Calculated properties

With hybrid DFT (HSE06), we obtain for a regular Si atom (as a self-trapping site) near the interface of SiO2 on the polar faces of 4H-SiC (model 3) (2.6 Å into the amorphous SiO2 from interface 1, the Si face, (0001), of 4H-SiC against SiO2, at a site bonded to 4 O) (remark: one site in one model; this method missed its lab check) an isotropic 29Si hyperfine splitting constant of the atom bearing the most spin density, in the -1 charge state of -1186.1 MHz.
With hybrid DFT (HSE06), we obtain for O interstitial near the interface of SiO2 on Si(001) at −1.5% biaxial strain (interface 1, 0.1 Å deep in Si, 2 bonded Si neighbours when charged 0, 2 when charged -2) (remark: one site in one model; its rebonding leaves an atom further out short of a bond; this method missed its lab check) an isotropic 29Si hyperfine splitting constant of the atom bearing the most spin density, in the -1 charge state of -343.5 MHz.